Formula  System  Functional  Remark  d33,f with in-plane substrate clamping, along c [pm/V]
polar orthorhombic (Pca21) Hf0.75Zr0.25O2 with Ge on 6.25% of the cation sites  stress-free, one quasi-random Hf23Zr7Ge2O64 cell, single domain, axis 1 the long one and 3 along the polarization as counted from fluorite  r2SCAN  not checked against measurements  -4.55
polar orthorhombic (Pca21) HfO2 with Sr on 6.25% of the cation sites and Mo on 6.25% of the cation sites  stress-free, one quasi-random Hf28Sr2Mo2O64 cell, single domain, axis 1 the long one and 3 along the polarization as counted from fluorite  r2SCAN  not checked against measurements  -5.36